[r2SCAN+rVV10] Cs6AuH4 (space group Cmcm): formation energy = -0.24 eV/atom
[r2SCAN meta-GGA] SrPt2InGe (space group P4/nmm): bare Drude plasma energy = 5.00 eV, minimum unscreened ħω_p over polarizations = 4.44 eV, lowest bulk plasmon energy = 13.29 eV, −Re(ε)/Im(ε) at a wavelength of 633 nm = 0.82, solar-weighted absorptance of an optically thick sample = 35 %, daylight transmittance of a 10 nm film = 42 %